First-principles data

When TiTaSi₂ (R3̄m, rhombohedral) is calculated with PET-MAD-S 1.6 (machine-learned potential), the G_VRH is 54.53 GPa, the Hill-averaged Young's modulus is 144.7 GPa, the elastic constant C11 is 215.3 GPa, the elastic constant C12 is 79.32 GPa, the elastic constant C13 is 124.3 GPa and the elastic constant C33 is 167.0 GPa.

We ran PET-OMAD-S+D3(BJ) (machine-learned potential) on OsGe (P213) (-0.8% biaxial strain in the (111) plane) and found that its softest optical mode frequency at q = 0 (negative if unstable) is 79.33 cm⁻¹.

We ran HSE06@PBE on In₃AlN₄ (Cm, monoclinic) ((001) biaxial strain, ε∥ = +1.5%, ε⊥ = 0) and found that its computed smallest direct gap is 1.228 eV.

We ran DFT-PBEsol on CsGeFI₂ (Pm, monoclinic) and found that its E_f is -1.47 eV atom⁻¹.